Calculated properties

CH3CH(C)NC(CH3)NCH(CH)CH3_ads on cobalt (0001) by rev-vdW-DF2 => shortest C-Co distance (adsorbate C, surface Co) 1.81 angstrom, shortest N-Co distance (adsorbate N, surface Co) 1.95 angstrom, maximum C–C bond distance in the adsorbate 1.54 angstrom, longest C–N bond in the adsorbed species 1.48 angstrom, intramolecular C–H bond length of the adsorbed species 1.15 angstrom